Calculated properties

Task: estimate the PET-OMat-S (machine-learned potential) result for Al5Co4Nb (P4/mmm, #123).
Answer: softest optical mode frequency at q = 0 (negative if unstable) 95.81 cm^-1